DFT results

[r2SCAN+rVV10] amorphous Sn48Ge20In16Zn16 oxide (remark: a learned potential made the glass; this method failed its lab check; its conductivities tend to be low): κ_AF at 100 K = 0.421 W/(m·K), κ_AF at 150 K = 0.561 W/(m·K), κ_AF at 200 K = 0.657 W/(m·K), κ_AF at 250 K = 0.725 W/(m·K), κ_AF at 400 K = 0.832 W/(m·K), κ_AF at 500 K = 0.864 W/(m·K)
[r2SCAN+rVV10] amorphous Al2O3-doped TiO2 (15.6 mol% Al2O3) (remark: a learned potential made the glass; this method failed its lab check; its conductivities tend to be low): κ_AF at 600 K = 1.56 W/(m·K)
[r2SCAN+rVV10] a-In2O3-SnO2-GeO2 (27.3 mol% GeO2 and 24.2 mol% In2O3, balance SnO2) (remark: a learned potential made the glass; this method failed its lab check; its conductivities tend to be low): κ_AF at 100 K = 0.415 W/(m·K), κ_AF at 150 K = 0.546 W/(m·K), κ_AF at 200 K = 0.636 W/(m·K), κ_AF at 250 K = 0.698 W/(m·K), κ_AF at 400 K = 0.796 W/(m·K), κ_AF at 500 K = 0.825 W/(m·K)
[r2SCAN+rVV10] a-ZrO2-HfO2-La2O3-SiO2 (24.6 mol% HfO2, 8.6 mol% SiO2 and 7 mol% La2O3, balance ZrO2) (remark: a learned potential made the glass; this method failed its lab check; its conductivities tend to be low): κ_AF at 100 K = 0.420 W/(m·K), κ_AF at 150 K = 0.588 W/(m·K), κ_AF at 200 K = 0.709 W/(m·K), κ_AF at 250 K = 0.794 W/(m·K), κ_AF at 400 K = 0.926 W/(m·K), κ_AF at 500 K = 0.966 W/(m·K)